Pd3Au2Sb2 [C2/m] was studied in r2SCAN meta-GGA, where its mean Bader basin volume (Pd) equals 16.4 Å³, its mean Bader basin volume (Au) equals 20.0 Å³ and its mean Bader basin volume (Sb) equals 19.2 Å³. Ir2MnGa [P4/mmm] was studied in r2SCAN meta-GGA, where its mean Bader basin volume (Ir) equals 18.3 Å³, its mean Bader basin volume (Mn) equals 9.5 Å³ and its mean Bader basin volume (Ga) equals 9.7 Å³. Rb2InTiBr6 [P21/c] was studied in r²SCAN+U+rVV10, where its mean Bader basin volume (Rb) equals 29.0 Å³, its mean Bader basin volume (In) equals 28.9 Å³, its mean Bader basin volume (Ti) equals 10.5 Å³ and its mean Bader basin volume (Br) equals 40.0 Å³. Within r2SCAN meta-GGA, LaMgGaGe2 [P3m1] is found to have a mean Bader basin volume (La) of 23.4 Å³, a mean Bader basin volume (Mg) of 6.8 Å³, a mean Bader basin volume (Ga) of 21.9 Å³ and a mean Bader basin volume (Ge) of 32.9 Å³. Within r²SCAN+rVV10, C12H8N2O7S [Cc] is found to have a mean Bader basin volume (C) of 10.4 Å³, a mean Bader basin volume (H) of 5.8 Å³, a mean Bader basin volume (O) of 16.5 Å³, a mean Bader basin volume (N) of 6.9 Å³ and a mean Bader basin volume (S) of 5.4 Å³. Within r²SCAN+rVV10, C16H24Br2N4O2S2 [P-1] is found to have a mean Bader basin volume (C) of 9.8 Å³, a mean Bader basin volume (H) of 5.0 Å³, a mean Bader basin volume (O) of 19.2 Å³, a mean Bader basin volume (N) of 13.4 Å³, a mean Bader basin volume (S) of 23.6 Å³ and a mean Bader basin volume (Br) of 41.2 Å³. Within r2SCAN meta-GGA, NbCrRuZn [F-43m] is found to have a mean Bader basin volume (Nb) of 14.3 Å³, a mean Bader basin volume (Cr) of 12.2 Å³, a mean Bader basin volume (Ru) of 19.1 Å³ and a mean Bader basin volume (Zn) of 12.8 Å³. LaMgCu2Ga2 [P-3m1] was studied in r2SCAN meta-GGA, where its mean Bader basin volume (La) equals 24.0 Å³, its mean Bader basin volume (Mg) equals 5.8 Å³, its mean Bader basin volume (Cu) equals 19.6 Å³ and its mean Bader basin volume (Ga) equals 22.0 Å³. Within r2SCAN meta-GGA, K4Pd(PO4)2 [C2/m] is found to have a mean Bader basin volume (K) of 19.9 Å³, a mean Bader basin volume (Pd) of 22.7 Å³, a mean Bader basin volume (P) of 2.9 Å³ and a mean Bader basin volume (O) of 17.8 Å³. orthorhombic CaZrO3 was studied in r2SCAN meta-GGA, where its mean Bader basin volume (Ca) equals 11.8 Å³, its mean Bader basin volume (Zr) equals 9.9 Å³ and its mean Bader basin volume (O) equals 14.2 Å³. Sc4Mg3Cu [P4/mmm] was studied in r2SCAN meta-GGA, where its mean Bader basin volume (Sc) equals 17.2 Å³, its mean Bader basin volume (Mg) equals 26.0 Å³ and its mean Bader basin volume (Cu) equals 28.2 Å³. Within r2SCAN meta-GGA, Au5Al3 [Cm] is found to have a mean Bader basin volume (Au) of 24.1 Å³ and a mean Bader basin volume (Al) of 6.8 Å³. ZrCoNi2 [P4/mmm] was studied in r2SCAN meta-GGA, where its mean Bader basin volume (Zr) equals 12.0 Å³, its mean Bader basin volume (Co) equals 13.0 Å³ and its mean Bader basin volume (Ni) equals 13.1 Å³. Within r²SCAN+rVV10, C8H20Cl4MoO2 [P21/c] is found to have a mean Bader basin volume (Mo) of 11.7 Å³, a mean Bader basin volume (H) of 6.2 Å³, a mean Bader basin volume (C) of 8.8 Å³, a mean Bader basin volume (O) of 10.6 Å³ and a mean Bader basin volume (Cl) of 30.7 Å³. Within r²SCAN+rVV10, C8H2Cl2N2O2 [Pnma] is found to have a mean Bader basin volume (C) of 9.0 Å³, a mean Bader basin volume (H) of 1.5 Å³, a mean Bader basin volume (O) of 16.7 Å³, a mean Bader basin volume (N) of 21.6 Å³ and a mean Bader basin volume (Cl) of 27.9 Å³. Hf2CrB2 [P4/mbm] was studied in r2SCAN meta-GGA, where its mean Bader basin volume (Hf) equals 12.6 Å³, its mean Bader basin volume (Cr) equals 13.7 Å³ and its mean Bader basin volume (B) equals 12.5 Å³. Hf6ON [R-3] was studied in r2SCAN meta-GGA, where its mean Bader basin volume (Hf) equals 19.4 Å³, its mean Bader basin volume (O) equals 10.0 Å³ and its mean Bader basin volume (N) equals 11.3 Å³. Within r²SCAN+rVV10, BaB2H6 [R3m] is found to have a mean Bader basin volume (Ba) of 26.8 Å³, a mean Bader basin volume (B) of 5.2 Å³ and a mean Bader basin volume (H) of 10.4 Å³. Cs4La3PaSe8 [R-3m] was studied in r²SCAN+rVV10, where its mean Bader basin volume (Cs) equals 38.8 Å³, its mean Bader basin volume (La) equals 22.8 Å³, its mean Bader basin volume (Pa) equals 23.1 Å³ and its mean Bader basin volume (Se) equals 39.3 Å³. Mn2B3 [Cmcm] was studied in r2SCAN meta-GGA, where its mean Bader basin volume (Mn) equals 8.8 Å³ and its mean Bader basin volume (B) equals 7.8 Å³. RbAgMgSe2 [Cmme] was studied in r²SCAN+rVV10, where its mean Bader basin volume (Rb) equals 29.3 Å³, its mean Bader basin volume (Ag) equals 24.9 Å³, its mean Bader basin volume (Mg) equals 6.4 Å³ and its mean Bader basin volume (Se) equals 39.5 Å³. Within r2SCAN meta-GGA, HoCoSi2 [Cmcm] is found to have a mean Bader basin volume (Ho) of 15.3 Å³, a mean Bader basin volume (Co) of 14.7 Å³ and a mean Bader basin volume (Si) of 16.7 Å³. Na3Sc(BO3)2 [P21/c] was studied in r2SCAN meta-GGA, where its mean Bader basin volume (Na) equals 8.3 Å³, its mean Bader basin volume (Sc) equals 8.2 Å³, its mean Bader basin volume (B) equals 1.6 Å³ and its mean Bader basin volume (O) equals 15.9 Å³. Within r2SCAN meta-GGA, Ca3PtAu [P21/c] is found to have a mean Bader basin volume (Ca) of 16.0 Å³, a mean Bader basin volume (Pt) of 41.4 Å³ and a mean Bader basin volume (Au) of 45.3 Å³.